{"compound": "SrAl₂O₄ (strontium aluminate)", "space_group": "P2₁/m", "system": "(010) surface plane", "method": "r2SCAN", "surface energy [J/m^2]": 0.91}
{"compound": "Sr2Ru3O8", "space_group": "C2/m", "system": "(111) surface", "method": "r2SCAN", "surface energy [J/m^2]": 0.92}
{"compound": "(101)-oriented ZrFe₃Ge₂ surface", "space_group": "Pmmn", "method": "r2SCAN", "surface energy [J/m^2]": 1.90}
{"compound": "(202̄1)-oriented Hf₂GaC surface", "space_group": "P6₃/mmc", "method": "r2SCAN", "surface energy [J/m^2]": 2.09}
{"compound": "(112)-oriented PbGeS₂ surface", "space_group": "Pmc2₁", "method": "r²SCAN+rVV10", "surface energy [J/m^2]": 0.49}
{"compound": "InGa3As4", "space_group": "P-43m", "system": "(331) surface", "method": "r²SCAN+rVV10", "remark": "may be polar", "surface energy [J/m^2]": 0.95}
{"compound": "Pb4Hf3TeO13", "space_group": "R3m", "system": "(10-17) surface", "method": "r2SCAN", "surface energy [J/m^2]": 1.03}
{"compound": "HgP", "space_group": "R-3m", "system": "(0001) surface", "method": "r2SCAN", "surface energy [J/m^2]": 0.11}